First-principles data

Eu$_2$MgVO$_6$ (C2/m) / r2SCAN / field gradient Vzz (Mg) -0.28 ×10²¹ V/m² / field gradient's asymmetry (Mg) 0.46 / quadrupole coupling size (Mg) 1.34 MHz / highest NQR line (Mg) 0.386 MHz / field gradient Vzz (V) -0.94 ×10²¹ V/m² / field gradient's asymmetry (V) 0.83
MgPd2As (Pnma) / r2SCAN / formation energy -0.58 eV per atom